Relaxed structures from a DFT study of P on As's site at the Ga core of the 90° Shockley partial in GaAs (F-43m)

They can include metastable forms and reference structures, such as a clean host or a free molecule. Learned potentials proposed many of the starting structures, and made any amorphous part.

The defect in the dipole's cell (As287Ga288P, charge +2), relaxed in r2SCAN:
576
Lattice="19.6274 -19.6999 0.0151 21.968 19.6999 -0.0305 0 0 16.0337" pbc="T T T"
As 20.433 -16.825 0.014
Ga 22.721 -15.991 0.015
As 15.68 -13.535 0.015
As 22.617 -13.537 0.012
Ga 18 -12.713 0.013
Ga 24.897 -12.683 0.004
As 10.979 -10.257 0.025
As 17.968 -10.253 0.005
Ga 20.287 -9.436 0.004
As 27.196 -6.977 -0.001
Ga 29.503 -6.197 0.014
Ga 8.589 -6.122 0.022
As 8.495 -3.661 0.024
As 29.562 -3.74 0.008
Ga 3.806 -2.865 0.023
Ga 1.104 0.417 0.031
As 35.446 2.825 0.006
Ga 37.758 3.708 -0.008
Ga 16.638 3.763 -0.011
As 30.599 6.105 0.031
As 16.71 6.193 -0.001
As 23.58 6.167 -0.008
Ga 19.006 6.999 -0.008
Ga 25.912 6.979 -0.001
Ga 32.937 6.953 0.002
As 12.13 9.424 -0.014
As 19.023 9.442 -0.001
As 25.945 9.439 -0.002
Ga 14.428 10.214 0.023
Ga 21.321 10.269 -0.008
Ga 28.271 10.258 0.012
As 21.281 12.722 -0.01
As 28.243 12.724 -0.002
Ga 16.69 13.468 -0.011
Ga 23.583 13.545 -0.01
As 23.473 15.999 -0.017
Ga 18.853 16.801 -0.018
As 3.447 -0.415 0.095
Ga 7.877 0.409 0.087
Ga 30.586 3.62 0.084
As 14.404 12.65 0.066
Ga 31.874 -3.014 0.214
Ga 13.87 0.627 0.242
As 32.432 -0.625 0.725
Ga 11.637 0.626 1.308
As 34.726 -0.616 1.742
Ga 12.174 -6.058 1.948
As 12.238 -3.569 1.859
As 28.787 -0.472 1.942
Ga 24.338 0.433 1.917
As 10.964 2.944 1.909
Ga 8.687 7.032 1.947
As 16.986 -16.817 2.016
Ga 19.29 -15.985 2.021
As 19.169 -13.533 2.016
As 26.039 -13.503 1.996
Ga 14.471 -12.75 2.02
Ga 21.471 -12.713 2.015
As 14.466 -10.267 2.013
As 21.436 -10.258 2.007
As 28.298 -10.242 1.99
Ga 30.608 -9.497 1.998
Ga 9.815 -9.394 2.032
Ga 16.801 -9.444 2.011
Ga 23.737 -9.432 2.005
As 30.604 -7.073 2.005
As 16.844 -6.975 2.006
As 23.766 -6.979 2
As 9.827 -6.899 2.018
Ga 19.179 -6.16 2.003
Ga 26.068 -6.165 1.999
As 5.023 -3.671 2.034
As 19.31 -3.698 1.997
As 26.162 -3.709 1.992
Ga 35.107 -3.035 2.008
Ga 21.648 -2.859 1.99
Ga 28.468 -2.929 2.008
Ga 14.678 -2.817 1.96
As 15.224 -0.406 1.997
As 21.987 -0.411 1.956
Ga 17.51 0.42 1.995
Ga 39.281 0.431 1.981
As 4.229 2.873 2.009
As 17.719 2.874 1.986
As 24.635 2.879 1.98
Ga 34.156 3.572 2.01
Ga 20.025 3.708 1.991
Ga 27.01 3.675 1.993
Ga 6.476 3.758 1.963
Ga 13.202 3.84 1.952
As 27.087 6.143 1.998
As 34.1 6.072 1.998
As 20.129 6.16 1.995
As 13.269 6.252 1.996
Ga 29.436 6.944 2.041
Ga 15.574 6.998 2.001
Ga 22.438 6.994 1.997
As 15.582 9.428 2.021
As 22.472 9.45 1.998
As 29.461 9.432 2.016
Ga 17.873 10.248 2.004
Ga 24.787 10.274 2.001
As 17.834 12.693 2.005
As 24.761 12.734 1.998
Ga 20.119 13.528 1.996
Ga 27.077 13.567 2.006
As 20.009 15.98 1.986
Ga 22.289 16.819 1.987
As 21.973 19.276 2.003
Ga 32.89 -6.298 2.113
Ga 7.339 -2.797 2.072
Ga 4.636 0.428 2.086
As 31.707 2.773 2.137
As 32.855 -3.869 2.238
As 7.018 -0.344 2.228
Ga 31.032 0.399 2.451
As 11.772 -0.358 3.637
Ga 11.183 -2.754 3.916
As 38.079 -0.429 3.92
Ga 27.644 0.409 3.898
Ga 35.695 0.416 3.882
As 14.293 2.885 3.931
Ga 9.831 3.836 3.915
As 9.835 6.258 3.941
As 20.442 -16.824 4.028
Ga 22.728 -15.991 4.031
As 15.676 -13.545 4.019
As 22.615 -13.542 4.021
Ga 17.998 -12.721 4.018
Ga 24.901 -12.715 4.012
As 10.979 -10.263 4.029
As 17.97 -10.262 4.013
As 24.861 -10.271 4.009
Ga 27.152 -9.466 3.998
Ga 13.302 -9.396 4.007
Ga 20.288 -9.442 4.011
As 20.326 -6.984 4.005
As 27.154 -7.036 4.003
As 13.323 -6.904 3.984
Ga 29.464 -6.33 4.009
Ga 22.64 -6.155 4.003
Ga 15.684 -6.134 4.005
Ga 8.673 -6.01 4.029
As 29.458 -3.916 3.997
As 36.239 -3.766 4.032
As 15.79 -3.667 3.997
As 22.759 -3.698 3.995
As 8.703 -3.497 4.034
Ga 3.792 -2.875 4.029
Ga 18.173 -2.866 4
Ga 25.073 -2.869 3.993
As 18.576 -0.423 4.008
As 25.343 -0.417 3.966
Ga 1.143 0.424 4.018
Ga 14.066 0.427 3.95
Ga 20.912 0.428 3.993
As 28.147 2.832 4.021
As 21.154 2.879 3.993
As 35.419 2.857 3.998
As 7.564 3 4
Ga 16.59 3.702 3.978
Ga 23.489 3.712 3.989
Ga 37.758 3.698 3.983
As 16.684 6.15 4.001
As 23.596 6.171 3.996
Ga 32.939 6.942 4.01
Ga 12.127 7.035 3.99
Ga 18.986 6.972 3.997
Ga 25.928 6.992 4
As 19.013 9.421 4.002
As 12.126 9.456 4.005
As 25.969 9.462 4.001
Ga 14.437 10.203 4.032
Ga 21.312 10.257 4.002
Ga 28.301 10.301 4.012
As 21.275 12.711 4
As 28.307 12.787 4.002
Ga 16.69 13.485 4.017
Ga 23.577 13.537 3.999
As 23.463 15.991 3.993
Ga 18.854 16.82 3.983
As 3.473 -0.417 4.058
Ga 30.57 3.612 4.132
As 30.594 6.099 4.074
As 14.422 12.628 4.076
Ga 31.668 -3.042 4.241
Ga 8.052 0.613 4.303
As 31.151 -0.637 4.769
Ga 10.325 0.679 5.277
As 28.848 -0.621 5.758
As 34.777 -0.481 5.928
Ga 39.253 0.421 5.935
As 10.919 2.976 5.905
Ga 13.198 3.752 5.899
As 16.965 -16.824 6.023
Ga 19.278 -15.996 6.031
As 19.16 -13.541 6.027
As 26.04 -13.496 6.032
Ga 14.507 -12.706 6.022
Ga 21.465 -12.722 6.026
As 21.429 -10.267 6.019
As 14.483 -10.238 6.008
As 28.303 -10.245 6.002
Ga 30.606 -9.478 6.028
Ga 9.816 -9.399 6.034
Ga 16.815 -9.432 6.015
Ga 23.73 -9.445 6.014
As 30.602 -7.05 6.036
As 16.853 -6.97 6.003
As 23.754 -6.995 6.011
As 9.828 -6.903 6.032
Ga 19.187 -6.159 6.008
Ga 26.056 -6.197 6.008
Ga 12.173 -6.068 6.009
As 26.124 -3.752 6.006
As 5.013 -3.693 6.024
As 19.318 -3.7 5.999
As 12.226 -3.571 6.009
Ga 28.424 -3.025 5.983
Ga 14.647 -2.875 6.03
Ga 21.656 -2.863 6.001
Ga 35.079 -2.944 6.017
Ga 7.325 -2.823 6.024
As 15.077 -0.423 5.995
As 21.985 -0.415 6.008
Ga 17.456 0.428 5.999
Ga 24.307 0.444 5.993
As 4.236 2.882 6.027
As 17.693 2.875 5.994
As 24.618 2.888 6.002
Ga 20.021 3.702 5.996
Ga 26.977 3.703 5.998
Ga 34.236 3.689 6.039
Ga 6.489 3.769 6.03
As 13.253 6.186 5.98
As 20.123 6.155 6.002
As 27.076 6.163 6.012
As 34.153 6.151 6.013
Ga 8.695 7.023 5.962
Ga 15.555 6.973 6
Ga 22.438 6.985 6
Ga 29.42 6.973 6.05
As 15.574 9.409 6.033
As 22.47 9.441 6.005
As 29.456 9.451 6.024
Ga 17.87 10.226 6.007
Ga 24.787 10.263 6.005
As 17.841 12.67 6.008
As 24.757 12.722 6.002
Ga 20.119 13.532 6.002
Ga 27.073 13.55 6.001
As 20.009 15.989 5.992
Ga 22.292 16.827 5.996
As 21.981 19.286 5.978
Ga 32.898 -6.288 6.09
Ga 4.513 0.427 6.096
As 32.867 -3.856 6.171
As 6.822 -0.402 6.151
As 31.908 2.824 6.151
Ga 32.551 0.443 6.459
As 10.454 -0.331 7.698
As 25.506 -0.418 7.933
Ga 27.901 0.421 7.893
Ga 35.931 0.39 7.883
Ga 9.829 3.82 7.912
As 20.444 -16.822 8.039
Ga 22.735 -15.989 8.047
As 15.679 -13.533 8.03
As 22.621 -13.536 8.032
Ga 17.999 -12.712 8.032
Ga 24.902 -12.684 8.029
As 10.978 -10.257 8.041
As 17.968 -10.252 8.025
As 24.877 -10.24 8.021
Ga 13.312 -9.427 8.018
Ga 20.286 -9.436 8.023
Ga 27.174 -9.427 8.006
As 13.35 -6.95 7.995
As 20.324 -6.977 8.018
As 27.198 -6.982 8.013
Ga 15.701 -6.164 8.015
Ga 22.641 -6.153 8.015
Ga 29.503 -6.197 8.033
Ga 8.608 -6.107 8.039
As 36.229 -3.795 8.004
As 15.833 -3.701 8.007
As 22.764 -3.692 8.01
As 29.562 -3.741 8.026
As 8.532 -3.636 8.045
Ga 3.817 -2.864 8.04
Ga 18.196 -2.878 8.007
Ga 25.084 -2.859 8.005
Ga 10.858 -2.783 7.954
As 18.531 -0.429 8.006
As 38.227 -0.438 7.97
Ga 1.113 0.42 8.048
Ga 20.862 0.427 7.997
Ga 14.415 0.658 8.013
As 35.446 2.825 8.021
As 7.616 2.898 8.034
As 21.139 2.875 8.003
As 28.184 2.859 7.979
As 14.272 3.033 7.985
Ga 16.629 3.749 8
Ga 23.476 3.716 8.004
Ga 37.757 3.709 8.008
As 30.6 6.105 8.048
As 9.829 6.239 7.969
As 16.688 6.182 8.011
As 23.582 6.169 8.01
Ga 12.13 6.99 7.986
Ga 18.997 6.986 8.008
Ga 25.915 6.983 8.017
Ga 32.938 6.953 8.018
As 12.132 9.415 8.003
As 19.016 9.433 8.015
As 25.951 9.445 8.015
Ga 14.428 10.21 8.039
Ga 21.317 10.264 8.009
Ga 28.278 10.268 8.029
As 21.281 12.719 8.007
As 28.258 12.738 8.015
Ga 16.688 13.465 8.006
Ga 23.585 13.545 8.006
As 23.48 16.001 7.999
Ga 18.85 16.798 7.998
As 3.464 -0.412 8.113
Ga 8.005 0.443 8.106
Ga 30.587 3.62 8.101
As 14.403 12.646 8.083
Ga 31.873 -3.015 8.231
As 32.431 -0.626 8.741
As 34.724 -0.618 9.759
Ga 11.046 0.667 9.795
As 12.222 -3.606 9.902
Ga 24.33 0.431 9.942
As 16.983 -16.817 10.031
Ga 19.287 -15.984 10.038
As 19.169 -13.533 10.033
As 26.043 -13.512 10.024
Ga 14.47 -12.75 10.036
Ga 21.472 -12.713 10.033
As 14.464 -10.267 10.029
As 21.437 -10.259 10.024
As 28.299 -10.241 10.007
Ga 30.611 -9.502 10.016
Ga 9.812 -9.404 10.05
Ga 16.799 -9.443 10.032
Ga 23.737 -9.431 10.024
As 30.604 -7.078 10.022
As 16.841 -6.972 10.033
As 23.767 -6.98 10.018
As 9.82 -6.91 10.04
Ga 19.178 -6.16 10.023
Ga 26.071 -6.169 10.014
Ga 12.169 -6.094 9.975
As 19.306 -3.697 10.024
As 26.165 -3.713 10.009
Ga 35.106 -3.036 10.024
Ga 14.642 -2.878 9.979
Ga 21.646 -2.86 10.01
Ga 28.47 -2.93 10.026
As 28.791 -0.474 9.961
As 15.074 -0.424 10.045
As 21.972 -0.412 9.991
Ga 17.447 0.426 10.006
Ga 39.274 0.431 9.991
As 4.256 2.879 10.04
As 17.69 2.874 10.007
As 24.634 2.877 9.997
As 10.871 3.052 9.981
Ga 34.156 3.571 10.026
Ga 20.016 3.704 10.005
Ga 27.009 3.673 10.01
Ga 13.187 3.79 10.044
As 27.085 6.141 10.015
As 34.1 6.072 10.014
As 13.248 6.213 10.011
As 20.12 6.156 10.013
Ga 8.683 7.035 9.972
Ga 15.559 6.976 10.024
Ga 22.434 6.992 10.013
As 15.571 9.411 10.038
As 22.471 9.449 10.015
As 29.458 9.429 10.033
Ga 17.865 10.236 10.021
Ga 24.788 10.276 10.017
As 17.829 12.683 10.021
As 24.766 12.739 10.013
Ga 20.115 13.522 10.012
Ga 27.086 13.576 10.021
As 20.006 15.975 10.001
Ga 22.286 16.815 10
As 21.963 19.272 10.007
Ga 32.89 -6.301 10.129
As 5.038 -3.658 10.051
Ga 7.357 -2.776 10.089
Ga 4.666 0.435 10.093
Ga 6.515 3.748 10.065
Ga 29.434 6.941 10.058
As 7.079 -0.309 10.236
As 31.708 2.772 10.154
As 32.854 -3.871 10.255
Ga 31.035 0.398 10.469
As 11.73 -0.419 11.843
As 38.079 -0.431 11.934
Ga 27.646 0.408 11.914
Ga 35.694 0.415 11.897
As 20.437 -16.825 12.04
Ga 22.723 -15.992 12.049
As 15.675 -13.545 12.035
As 22.615 -13.542 12.037
Ga 17.997 -12.721 12.034
Ga 24.902 -12.713 12.034
As 10.979 -10.268 12.047
As 17.97 -10.262 12.03
As 24.86 -10.27 12.026
Ga 27.151 -9.466 12.017
Ga 13.303 -9.404 12.028
Ga 20.288 -9.443 12.028
As 20.327 -6.984 12.022
As 27.155 -7.036 12.019
As 13.322 -6.913 12.011
Ga 29.465 -6.33 12.025
Ga 22.64 -6.155 12.019
Ga 15.676 -6.122 12.029
As 29.46 -3.916 12.014
As 36.237 -3.769 12.047
As 22.76 -3.699 12.012
As 15.768 -3.645 12.033
Ga 3.787 -2.874 12.041
Ga 18.153 -2.859 12.017
Ga 25.074 -2.872 12.008
Ga 11.137 -2.839 11.965
As 3.455 -0.419 12.04
As 25.346 -0.42 11.981
Ga 1.131 0.422 12.015
Ga 20.846 0.426 12.007
As 28.147 2.83 12.037
As 14.282 2.894 12.008
As 21.14 2.874 12.006
As 35.416 2.856 12.014
P 7.562 3.019 12.044
Ga 16.592 3.703 12.02
Ga 23.481 3.707 12.002
Ga 37.755 3.697 11.998
Ga 9.744 3.864 12.04
As 16.675 6.149 12.026
As 23.589 6.166 12.012
As 9.816 6.275 11.982
Ga 32.939 6.938 12.027
Ga 12.122 7.016 12.021
Ga 18.981 6.969 12.018
Ga 25.923 6.988 12.016
As 12.124 9.441 12.021
As 19.009 9.417 12.02
As 25.965 9.457 12.017
Ga 21.309 10.255 12.019
Ga 28.296 10.294 12.029
As 21.273 12.709 12.016
As 28.298 12.78 12.021
Ga 16.687 13.481 12.033
Ga 23.575 13.535 12.014
As 23.459 15.988 12.006
Ga 18.852 16.817 11.998
Ga 8.663 -6.029 12.054
As 8.673 -3.516 12.063
As 18.472 -0.409 12.05
Ga 14.023 0.457 12.076
Ga 30.57 3.611 12.149
As 30.594 6.097 12.09
Ga 14.433 10.195 12.052
As 14.42 12.622 12.092
Ga 31.669 -3.042 12.258
Ga 8.046 0.7 12.342
As 31.155 -0.638 12.786
Ga 10.255 0.64 13.457
As 28.851 -0.621 13.773
As 34.781 -0.48 13.946
Ga 39.254 0.419 13.948
As 16.959 -16.826 14.037
Ga 19.27 -15.998 14.042
As 19.159 -13.543 14.041
As 26.038 -13.508 14.045
Ga 14.508 -12.708 14.04
Ga 21.464 -12.722 14.041
As 21.428 -10.267 14.035
As 14.484 -10.24 14.028
As 28.299 -10.236 14.026
Ga 30.605 -9.478 14.044
Ga 16.814 -9.428 14.03
Ga 23.728 -9.442 14.029
As 16.852 -6.965 14.019
As 23.754 -6.993 14.026
Ga 19.185 -6.154 14.021
Ga 26.056 -6.197 14.024
Ga 12.168 -6.077 14.036
As 26.126 -3.752 14.021
As 4.997 -3.697 14.039
As 19.311 -3.696 14.01
As 12.221 -3.585 14.044
Ga 28.426 -3.025 13.999
Ga 21.649 -2.863 14.013
Ga 35.081 -2.944 14.034
Ga 7.295 -2.802 14.046
As 21.967 -0.414 14.005
Ga 24.294 0.442 13.997
As 4.234 2.88 14.035
As 17.693 2.866 14.022
As 24.612 2.885 14.015
As 10.917 2.958 13.951
Ga 6.501 3.749 14.01
Ga 20.015 3.695 14.013
Ga 26.973 3.7 14.012
Ga 13.205 3.751 14.013
As 13.251 6.186 14.01
As 20.12 6.151 14.02
As 27.073 6.16 14.027
As 34.154 6.15 14.031
Ga 8.684 7.036 14.005
Ga 15.554 6.973 14.034
Ga 22.434 6.981 14.017
As 22.467 9.438 14.021
As 29.453 9.446 14.041
Ga 17.869 10.227 14.026
Ga 24.783 10.259 14.022
As 17.84 12.67 14.025
As 24.75 12.718 14.018
Ga 20.118 13.532 14.018
Ga 27.065 13.547 14.02
As 20.008 15.989 14.007
Ga 22.29 16.827 14.009
As 21.982 19.286 13.987
Ga 9.814 -9.405 14.051
As 30.603 -7.051 14.051
As 9.822 -6.912 14.054
Ga 32.898 -6.288 14.106
Ga 14.629 -2.795 14.062
As 6.744 -0.385 14.121
Ga 4.458 0.419 14.086
Ga 17.317 0.425 14.068
Ga 34.236 3.688 14.056
Ga 29.418 6.969 14.066
As 15.573 9.409 14.052
As 32.868 -3.855 14.187
As 14.921 -0.34 14.189
As 31.908 2.824 14.168
Ga 32.553 0.443 14.476
As 10.162 -0.394 15.711
Ga 10.803 -2.786 15.945
As 25.502 -0.417 15.938
Ga 27.898 0.421 15.906
Ga 35.936 0.39 15.902
As 24.875 -10.238 16.033
Ga 13.312 -9.426 16.036
Ga 27.171 -9.419 16.028
As 13.354 -6.95 16.015
As 20.323 -6.976 16.03
Ga 22.64 -6.151 16.03
Ga 15.701 -6.148 16.027
As 36.231 -3.792 16.021
As 15.829 -3.688 16.014
As 22.762 -3.69 16.021
Ga 18.189 -2.871 16.019
Ga 25.082 -2.858 16.018
As 18.536 -0.426 16.003
As 38.235 -0.435 15.989
Ga 20.857 0.427 15.997
As 7.617 2.886 16.016
As 21.141 2.874 16.018
As 28.182 2.86 15.995
As 14.354 3.006 16.018
Ga 23.474 3.714 16.019
Ga 9.85 3.794 15.973
As 9.83 6.223 15.989
Ga 12.126 6.999 16.012
